Calculated properties

With DFT-PBE, we obtain for KRu2P2 in I4/mmm an E$_{f}$ of -0.64 eV atom⁻¹.
With r2SCAN, we obtain for CuGaO$_{2}$ with 10^20.7 sodium dopant atoms per cubic centimetre, synthesized at 1100 °C with the anion share set to 0.95 and the copper share to 0.5 a dopant supersaturation of 0.0762 eV.